Computed values

| Formula | Space group | Functional | Remark | Energy relative to the P3121 structure [meV/atom] |
|---|---|---|---|---|
| Te | R-3, #148 | HSE06 | doubtful: it includes the strain energy of another functional's geometry | 21.27 |
| stishovite (SiO2) | P42/mnm | PBEsol | - | 59.09 |